Computed values

DFT-r2SCAN gives the (11-21) surface of SrZn4O5 (P3m1) a surface energy of 0.41 J/m².

r2SCAN+rVV10 predicts that a Sr2SnSe4(001) slab (No. 40) has a surface energy of 0.56 J/m².

DFT-r2SCAN gives an YTiSbO6(10-11) slab (No. 149) a surface energy of 1.08 J/m².

DFT-r2SCAN predicts that a LuGaO3(11-20) slab (No. 185) has a surface energy of 1.03 J/m².

DFT-r2SCAN predicts that a C6Te2F12(001) slab (No. 14) has a surface energy of 0.03 J/m².

r2SCAN+U gives a Sr2CrNbO6(10-10) slab (No. 194) a surface energy of 1.59 J/m².

r2SCAN+rVV10 predicts that a Ga4As3P(211) slab (No. 215) has a surface energy of 1.17 J/m².

DFT-r2SCAN predicts that a Ca4Al2Si2O11(11-20) slab (No. 167) has a surface energy of 1.41 J/m².

DFT-r2SCAN gives a ZrTiPd(213) slab (No. 38) a surface energy of 1.81 J/m².

DFT-r2SCAN gives a Mg8Au6Al(0001) slab (No. 148) a surface energy of 0.89 J/m².

r2SCAN+rVV10 gives the (110) surface of Ca3CdTe4 (P-43m) a surface energy of 0.43 J/m².

DFT-r2SCAN gives a CaBi2(111) slab (No. 63) (remark: perhaps lowered by a distortion) a surface energy of 0.46 J/m².

r2SCAN+rVV10 gives the (105) surface of In3SbTe2 (Immm) a surface energy of 0.49 J/m².

DFT-r2SCAN predicts that an epsilon-iron monosilicide(110) slab (No. 198) has a surface energy of 2.10 J/m².

DFT-r2SCAN predicts that the (10-11) surface of SrZn2P2 (P-3m1) has a surface energy of 0.48 J/m².

DFT-r2SCAN predicts that the (331) surface of Heusler Pd2ZrAl (Fm-3m) has a surface energy of 1.67 J/m².